Calculations on InAsO4 (I41/a) with MACE-MPA-0 (machine-learned potential) yield a shear modulus (Hill average) of 46.60 GPa, a Young's modulus (Hill average) of 126.0 GPa, an elastic constant C11 of 278.6 GPa, an elastic constant C12 of 132.7 GPa, an elastic constant C13 of 100.3 GPa and an elastic constant C33 of 144.8 GPa. With PBEsol, we obtain for BaCdS2O8 (R-3) a shear modulus (Hill average) of 27.21 GPa, a Young's modulus (Hill average) of 70.14 GPa, an elastic constant C11 of 100.5 GPa, an elastic constant C12 of 40.35 GPa and an elastic constant C13 of 40.93 GPa. With PET-MAD-S 1.6 (machine-learned potential), we obtain for orthorhombic Sr-Au-Zn-Ga compound SrAuZn$_{2}$Ga (Imm2) a shear modulus (Hill average) of 23.09 GPa, a Young's modulus (Hill average) of 61.89 GPa, a Poisson's ratio (Hill average) of 0.341, a longitudinal speed of sound in a polycrystal of 3.507 km/s, a transverse speed of sound in a polycrystal of 1.725 km/s and an elastic Debye temperature of 209.8 K. With PET-OMat-S (machine-learned potential), we obtain for monoclinic BeCdZn$_{2}$Te$_{4}$ (beryllium cadmium zinc telluride) (Cm) a shear modulus (Hill average) of 21.26 GPa, a Young's modulus (Hill average) of 54.74 GPa, a highest zone-centre vibration of the computed cell of 434.4 cm⁻¹, an energy of mixing from BeZnTe2 and CdZnTe2 in the Cm structure of 23.72 meV/atom, a Poisson's ratio (Hill average) of 0.288 and a longitudinal speed of sound in a polycrystal of 3.633 km/s. Calculations on CdZn3SeTe3 (R3m) with PET-OMAD-S (machine-learned potential) yield a shear modulus (Hill average) of 20.86 GPa, a Young's modulus (Hill average) of 54.84 GPa, an elastic constant C11 of 81.00 GPa, an elastic constant C12 of 33.82 GPa, an elastic constant C13 of 31.45 GPa and an elastic constant C33 of 87.68 GPa. With PET-OMAD-S (machine-learned potential), we obtain for trigonal TiSi$_{2}$C$_{3}$ (P3m1) a shear modulus (Hill average) of 86.69 GPa, a Young's modulus (Hill average) of 225.8 GPa, an elastic constant C11 of 369.5 GPa, an elastic constant C12 of 106.6 GPa, an elastic constant C13 of 92.50 GPa and an elastic constant C33 of 392.1 GPa. With rVV10, we obtain for monoclinic Sc$_{3}$GaSe$_{3}$Te$_{3}$ (Pm) a shear modulus (Hill average) of 17.48 GPa, a Young's modulus (Hill average) of 44.00 GPa and a Poisson's ratio (Hill average) of 0.259. Calculations on Ag4OSe (P4mm) with MACE-MPA-0 (machine-learned potential) yield a shear modulus (Hill average) of 11.07 GPa, a Young's modulus (Hill average) of 29.11 GPa, an elastic constant C11 of 70.31 GPa, an elastic constant C12 of 23.38 GPa, an elastic constant C13 of 11.51 GPa and an elastic constant C33 of 28.96 GPa.